Calculations on NiCl2 adsorbed on Ni/Si-terminated NiSi(111) precovered with 5.2 I per nm² (1.16 nm² cell) with rev-vdW-DF2 (remark: the layer rearranges into a higher form than its reference, and a lower one may exist; it may split as it lands) yield a shortest bond from adsorbate Ni to surface Si of 2.25 Å, a shortest bond from adsorbate Ni to surface Ni of 2.52 Å, a shortest bond from adsorbate Cl to surface Ni of 2.37 Å, a shortest bond from adsorbate Cl to surface Si of 2.17 Å and a longest Ni-Cl bond length within the adsorbate of 2.42 Å.
With rev-vdW-DF2, we obtain for Ni(CO)4 adsorbed on Ni-terminated δ-Ni2Si(100) (axes b < a < c) precovered with 4.8 I per nm² (cell cross-section 1.05 nm^2) (remark: the layer rearranges into a higher form than its reference, and a lower one may exist; it may split as it lands) a shortest bond from adsorbate Ni to surface Si of 2.46 Å, a shortest bond from adsorbate Ni to surface Ni of 2.58 Å, a shortest bond from adsorbate C to surface Ni of 1.83 Å, a longest Ni-C bond length within the adsorbate of 2.13 Å and a longest C-O bond length within the adsorbate of 1.19 Å.